DFT results

[r²SCAN on HSE06 geometries] monoclinic ZrO2 (space group P21/c), N on O's site next to Ta on Zr's site, charge -1, spin 1/2, on the O site with 4 Zr at a mean 2.21 Å, about C1 symmetry, nucleus: Zr with 7 O at 2.05 to 2.29 Å, 3.48 Å from the atom with the most spin (remark: hardly checked against measurements for such a metal; the isotropic part lacks core polarization; in a test radical the isotropic part was over 25% off the all-electron value): b(⁹¹Zr) (axial hf coupling, A∥ = a + 2b) = 0.55 MHz